r2SCAN+rVV10 gives a single Cu adatom on Cu(100) with Ta in a quarter of its top layer (remark: the added element's arrangement is assumed) a nearest-neighbour distance to Cu at the saddle point for the most facile hop of 2.28 angstrom, a transition-state height above the clean surface's topmost atom, for the lowest-barrier hop of 1.76 angstrom, a Bader partial charge at the lowest-barrier hop's transition state of -0.14 e and a magnitude of the adatom's Hirshfeld magnetic moment (spin only) at the easiest hop's transition state of 0.00 Bohr magnetons.

transition-state theory on r2SCAN+rVV10 gives methoxo(methyl)bis(methylcyclopentadienyl)hafnium adsorbed on a full inhibitor layer of trimethoxy(propyl)silane (bound by Si(nPr)(OMe)3 → SiC6H15O3* + ½ H2; 1.9 per nm²) on bare Ru(0001) (1.57 nm² cell) (remark: not checked against measurements; with estimated vibrations) an Arrhenius Ea for molecular desorption at 250 °C of 0.70 eV, a log₁₀ of the Arrhenius prefactor for desorption of the intact molecule, in s⁻¹, at 250 °C of 18.8, a log10 k_des (k_des in s⁻¹) for desorption of the intact molecule at 150 °C of 10.4, a log10 k_des (k_des in s⁻¹) for desorption of the intact molecule at 250 °C of 12.0 and a log10 k_des (k_des in s⁻¹) for desorption of the intact molecule at 350 °C of 13.1.

optB88-vdW//rev-vdW-DF2 gives splitting of chemisorbed CH3CH2CHC into adsorbed CH3CHCHC and a hydrogen adatom on Si-terminated CoSi2(111) (remark: not checked against measurements) a ΔrE for separately adsorbed species of 0.12 eV.

r2SCAN gives interstitial H in amorphous In-Ga-Zn-O with an In:Ga:Zn atomic ratio of 1:3:6 (154-atom cell, configuration 2) (remark: a learned potential made the glass; the activation energy is too high, to judge by measurements) a long-range migration barrier from the lowest-energy site, charge state +1 of 1.25 eV.